otherwise H-passivated Si(001)-2×1 surface, reaction SiH3* + H* → SiH2* + H2(g) (elimination from an adsorbed fragment; the group's H leaves with the other site's H, and its Si atom bonds to that site) at neighbouring atoms of two dimers in one row (Ge-SiH3 and Ge-H), surface supercell of 2.36 nm²
functional: transition-state theory on HSE06-D3(BJ)//r2SCAN+rVV10
remark: not checked against measurements
log₁₀ of the first-order rate constant for barrier crossing at 400 °C, in s⁻¹: -3.4
log₁₀ of the first-order rate constant for barrier crossing at 600 °C, in s⁻¹: 0.9
log₁₀ of the first-order rate constant for barrier crossing at 800 °C, in s⁻¹: 3.5
log₁₀ of the first-order rate constant for barrier crossing at 1000 °C, in s⁻¹: 5.4

otherwise H-covered Si(001)-2×1 with rebonded SB steps, reaction PH2C(CH3)3(g) → PHC(CH3)3* + H* (dissociative adsorption) at two neighbouring rebonded atoms at a step's foot (bare Si and bare Si), 4.73 nm² cell
functional: transition-state theory on HSE06-D3(BJ)//r2SCAN+rVV10
remark: r2SCAN+rVV10 missed its lab check on barriers
log10 of the rate constant in s⁻¹ from the adsorbed state at 400 °C: 11.8
log10 of the rate constant in s⁻¹ from the adsorbed state at 600 °C: 12.0
log10 of the rate constant in s⁻¹ from the adsorbed state at 800 °C: 12.2
log10 of the rate constant in s⁻¹ from the adsorbed state at 1000 °C: 12.3

otherwise adsorbate-free Si0.75Ge0.25(001) 2×1 surface, epitaxially strained to Si (−1.0%), reaction Cl* + H* → HCl(g) (recombinative desorption) at neighbouring atoms of two dimers in one row (Ge-Cl and Ge-H), surface supercell of 2.36 nm²
functional: transition-state theory on HSE06-D3(BJ)//r2SCAN+rVV10
remark: r2SCAN+rVV10 missed its lab check on barriers; one random arrangement of the alloy; the products lie above the transition state; the saddle may be that of another motion
log₁₀ of the first-order rate constant for barrier crossing at 400 °C, in s⁻¹: 4.3
log₁₀ of the first-order rate constant for barrier crossing at 600 °C, in s⁻¹: 6.7
log₁₀ of the first-order rate constant for barrier crossing at 800 °C, in s⁻¹: 8.1
log₁₀ of the first-order rate constant for barrier crossing at 1000 °C, in s⁻¹: 9.1

otherwise adsorbate-free In0.5Ga0.5P(110) surface, reaction CH3* + H* → CH4(g) (recombinative desorption) at two bonded surface atoms (Ga-CH3 and P-H), surface supercell of 1.36 nm²
functional: transition-state theory on ωB97M-V//r2SCAN+rVV10
remark: r2SCAN+rVV10 missed its lab check on barriers; a higher saddle may lie on the way; one random arrangement of the alloy
log₁₀ of the first-order rate constant for barrier crossing at 400 °C, in s⁻¹: -1.5
log₁₀ of the first-order rate constant for barrier crossing at 550 °C, in s⁻¹: 1.2
log₁₀ of the first-order rate constant for barrier crossing at 700 °C, in s⁻¹: 3.0